DFT results

HSE06-D3(BJ)//r²SCAN+rVV10 with a CCSD(T) cluster correction gives the reaction SiH3(g) + Cl* → SiH3Cl(g) (abstraction by a radical) at a surface Si atom on Si(110) surface with Cl termination (slab model with a 1.25 nm² lateral cell) (remark: not checked against measurements; includes the strain of a crowded layer) a precursor-state adsorption energy before reaction (negative = bound) of -0.17 eV, a net reaction energy including product desorption, from separated reactants to separated products of -1.06 eV, an energy of the adsorbed products relative to the separated reactants, before desorption of -1.37 eV and a desorption energy of the volatile product of 0.32 eV.
r²SCAN+rVV10 gives the ligand transfer F* + Hacac → acac* + HF, which hands acac to a top Si atom (originally bonded to 3 O and 1 F) on α-cristobalite SiO2(101) with 4.9 F per nm² (1.63 nm² cell) (remark: not checked against measurements) an adsorption energy of the unreacted molecule (negative = exothermic) of -0.56 eV, a ΔE from separated reactants to adsorbed products, prior to desorption of 0.33 eV and an E_rxn for the most stable form of the surface found, isolated reactants to isolated products of 0.46 eV.
RPBE//r²SCAN+rVV10 gives the reaction BCl3(g) + H* → BCl2* + HCl(g) (exchange with a surface group; the two bonds swap partners) at a surface Ge atom next to Ge on H-covered Si(001)-2×1 (2.36 nm² cell) (remark: not checked against measurements) a precursor-state adsorption energy before reaction (negative = bound) of 0.20 eV, a net reaction energy including product desorption, from separated reactants to separated products of 0.77 eV, an energy of the adsorbed products relative to the separated reactants, before desorption of 1.09 eV and a desorption energy of the volatile product of -0.32 eV.
r²SCAN+rVV10 predicts that the etch step HBr(g) → Br (on 1 Al) + H (on 1 O) (HBr splitting its H-Br bond, starting over Al and O) on bare amorphous Al2O3 (1.11 nm² cell) (remark: not checked against measurements; one patch of a glass that a learned potential made) has an adsorption energy of the pre-reaction complex (negative if exothermic) of -0.59 eV and an E(product) − E(separated reactants) of -2.40 eV.
rev-vdW-DF2//r²SCAN+rVV10 predicts that the reaction NH2* + aniline → NHPh* + NH3 (surface group's replacement) on amorphous Si3N4 with 4.3 NH2 and 4.3 NH per nm² (simulation box cross-sectional area: 1.16 nm2) (remark: not checked against measurements; one patch of a glass that a learned potential made) has an energy of adsorption of the unreacted species (exothermic taken as negative) of -0.84 eV and an overall reaction energy at the most favourable site found (isolated reactants → isolated products) of -0.41 eV.
RPBE//r²SCAN+rVV10 gives the reaction O-HfCl3* + H2O → O-HfCl2(OH)* + HCl (co-reactant's ligand exchange; following O-H* + HfCl4 → O-HfCl3* + HCl; the grafted Hf is bonded to two O and one OH of the surface; one surface proton has also moved) on hydroxylated monoclinic HfO2(001), with 7.6 bridging OH per nm² (1.06 nm² cell) (remark: not checked against measurements) a precursor-state adsorption energy before reaction (negative = bound) of -0.53 eV, a net reaction energy including product desorption, from separated reactants to separated products of 0.33 eV and a reaction energy from separated reactants to separated products, best site found of -0.10 eV.